compound  symmetry  case  method  remark  result
Si(110):H (1 H per top Si) + 1.6 HF/nm²  -  recoil ejection of H from the surface, H atom 0.71 Å below the topmost atom, with 1 H-Si bond to the surface, 4.434 eV recoil along the outward surface normal, 1.25 nm² cell, 0 K, single trajectory  r2SCAN molecular dynamics  -  max. H restoring force 2.77 eV/Å; height of the H atom above its initial position when the force peaks 1.24 Å; ejection angle from the surface normal as the H clears the surface 38 degrees; lateral KE of the ejected H as it comes clear 0.10 eV; substrate kinetic energy as the hydrogen atom escapes from the surface 0.10 eV; displacement of the most displaced slab atom as the hydrogen atom clears the surface 0.23 Å
shorted capacitor of tetragonal (P42/nmc) ZrO2 (100) between RuAl(110) electrodes  -  8 cation planes thick, clamped to the polar phase's lattice, pseudocubic indices, fourfold axis in the plane along the polar phase's long axis, CsCl-type RuAl strained to fit the film, abrupt single-domain model  spin-polarized r2SCAN+rVV10 on geometries relaxed without spin  not checked against measurements  change in the capacitor's total energy on going from the polar film to this phase 24 meV per formula unit
luzonite Ga3AlAs4  P-43m  interstitial Si, an ordered alloy  r2SCAN with HSE06 band edges  a charge may not be stable; a lower state may be missing; the guest may have taken a host atom's site; an unsure finite-size correction  transition level ε(4+/2+) measured from the VBM 0.10 eV; transition level ε(4+/2+) measured down from the CBM 1.58 eV
attack by H2O2, with retention of its O–O bond, that ruptures the Sc–O bond of a Sc(OH)F(H2O)-OSc(OH)2(H2O) cluster representing Sc2O3 in aqueous medium  -  extra explicit waters: 3, etchant: 1 M, path: new group binds to the metal first  PBE0-D3(BJ)/SMD//B3LYP-D4  this method missed its lab check; includes the metal's uptake of water; the metal may hold too few waters; forms with a further bridge, which can be much lower, were left out  ΔG of the reactant complex vs. separated reactants (25 °C) -60.3 kJ/mol; G(TS1) − G(separated reactants) for Sc–O formation at 25 °C -33.7 kJ/mol; Gibbs free energy of the first intermediate (bond intact, new non-water ligand on the metal) relative to the separated reactants at 25 °C -62.6 kJ/mol; Gibbs energy of the 2nd intermediate with respect to the infinitely separated reactants at 25 °C (bond retained, new group other than water coordinated to the metal) -68.8 kJ/mol; Gibbs energy ΔG of the Sc–O bond-breaking transition state TS3 at 25 °C referenced to infinitely separated reactants -38.1 kJ/mol; free energy of the product complex with respect to the isolated reactants at 25 °C -51.1 kJ/mol
HZO  No. 65  Pd-for-Zr substitution  DD-RSH-CAM  a charge may not be stable  300 K emission peak width (FWHM) for capture of a CBM electron by the -1 charge state 0.83 eV
amorphous multicomponent oxide with In, Ga and Zn cations in a mole ratio of 1:2:1  -  Ga atom (bonded to 4 O; 3.20 Å from the defect) at an O vacancy with one H 3.3 Å away (charge -1; as H on metal; the missing O was bonded to 2 Ga and 1 Zn; the metals nearest to the vacant site are In at 1.5 Å, Ga at 1.8 Å, Zn at 2.1 Å, In at 3.2 Å and Ga at 3.3 Å)  DFT-r2SCAN  not checked against measurements; a learned potential made the glass; metals trap two of the electrons, and in HSE06 such forms are almost never as stable as charge +1; without the cell's charged background, about 0.2 eV higher per unit of positive charge; with the core hole its sign may differ  initial-state Ga 1s core-level binding energy shift relative to the Ga average in the defect-free film 0.11 eV; initial-state chemical shift of the Ga 1s XPS binding energy from the same atom's defect-free value 0.04 eV
amorphous In-Zn-O with In:Zn = 1:1  -  Zn atom (bonded to 4 O; 2.31 Å from the defect) at interstitial H (charge +1; as a hydroxyl; nearest metals Zn at 2.3 Å, Zn at 2.3 Å, Zn at 2.6 Å, Zn at 2.9 Å and In at 3.0 Å)  DFT-r2SCAN  not checked against measurements; a learned potential made the glass; without the cell's charged background, about 0.2 eV higher per unit of positive charge; with the core hole its sign may differ  initial-state Zn 1s core-level binding energy shift relative to the Zn average in the defect-free film 0.26 eV; initial-state chemical shift of the Zn 1s XPS binding energy from the same atom's defect-free value 0.23 eV
hexagonal boron nitride  -  vacancy on the N sublattice adjacent to a Mg-for-B substitution, at the measured lattice, charge -1, spin 1/2, about Cs symmetry, nucleus: B with 2 N at 1.46 to 1.55 Å, with the most spin, mean of 2 alike  DFT-HSE06  in a test radical the isotropic part was over 25% off the all-electron value  smallest-magnitude ¹¹B A-tensor principal component 0.55 MHz; intermediate-magnitude principal value of the ¹¹B hyperfine tensor -1.28 MHz; ¹¹B principal hyperfine component Azz (largest in magnitude) 49.9 MHz; core-polarization correction to the ¹¹B Fermi-contact hyperfine coupling -22.1 MHz
monoclinic hafnium dioxide  -  Sc-for-Hf substitution adjacent to a F-for-O substitution, charge +1, spin 1/2, on the O site with 3 Hf at a mean 2.08 Å, about C1 symmetry, nucleus: O with 1 Sc at 2.16 Å and 2 Hf at 2.17 to 2.23 Å, with the most spin  DFT-HSE06  -  p-orbital spin population in the atom's PAW sphere 0.655 electrons
bare Mo(110)  -  intact adsorbed Ti(OMe)4, coverage 0.89 per nm²  r2SCAN on r2SCAN+rVV10 geometries  -  post-adsorption work function φ 3.22 eV
gallium(III) nitride  No. 186  substitutional Co on the Ga site at a pure-edge threading dislocation (b = a), Burgers vector 1/3⟨11-20⟩, line along [0001], glide plane (1-100), core structure: 8 ring, one defect per 10.4 Å of line  DFT-r2SCAN  this method missed its lab check in Si; the clean core has a lower form, which was corrected for  defect–dislocation binding energy at EF = EV + 0.5 eV, positive for attraction 1.09 eV; defect–dislocation binding energy at EF = EV + 2.03 eV, positive for attraction 0.89 eV
zirconium orthosilicate  No. 141  H interstitial adjacent to a vacancy on the O sublattice, charge +1, atom: Zr with 7 O at 2.04 to 2.28 Å and 1 H at 2.34 Å, 2.3 Å from the defect  HSE06 ΔSCF on r2SCAN geometries  such values missed their lab check, which had only other elements; the H fills the vacancy  Zr 3d core-level shift relative to the perfect crystal 0.48 eV
one In adatom at the triangular-microfaceted B step of the Pd(111) surface  -  -  DFT-PBEsol  the same calculation in r2SCAN+rVV10 missed its lab check on metal adatoms; the program warned about an electronic state  adsorption energy at the step foot, relative to the free atom (negative = bound) -4.728 eV
SiO2 on pseudomorphic Si0.75Ge0.25(110) with the in-plane lattice constant of Si  -  Si dangling bond (backed by three Si, a centre of the Pb family) near the interface, 0.7 Å into the Si0.75Ge0.25 from interface 2, total charge 0, reaction: Si• + HF → Si-F + H  DFT-HSE06  one path at one site in one model; the released atom ends up bonded, not free; not checked against measurements  initial-state energy on the reaction path, measured from the bare neutral dangling bond and isolated HF 0.45 eV; ΔETS vs. DB⁰ + HF(g) 1.46 eV; formation energy of the final state from the neutral dangling bond and gas-phase HF 0.27 eV
reaction Co(Me-amd)2* → Co(CH3NC(CH3)NCH2)(Me-amd)* + H* on Co/Si-terminated CoSi(100) precovered with 5.1 CH3 per nm²  -  1.56 nm² cell, Me-amd: N,N'-dimethylacetamidinate  optB88-vdW//rev-vdW-DF2  the same calculation in rev-vdW-DF2 missed its lab check on clean surfaces' barriers  forward barrier Ea,fwd, referenced to the adsorbed reactant 1.26 eV; transition-state energy relative to the gas-phase reactant -2.08 eV
cubic yttrium(III) oxide  -  interstitial In diffusion, path: the lowest for long-range travel, charge +3  DFT-HSE06  not checked against measurements  E_mig 1.44 eV; migration volume ΔVm = ∂Em/∂P 6.3 Å3; lowest slope of migration energy vs. tensile biaxial strain in the (001) plane among hop orientations -246 meV/%; biaxial strain sensitivity of the activation energy for migration, (001) plane, tension positive, signed maximum over orientations 61 meV/%; (∂Em/∂ε)_min over orientations, uniaxial stress along [110], tension positive -190 meV/%; maximum strain derivative of the migration barrier over orientations, uniaxial stress along [110] (tensile strain positive) 81 meV/%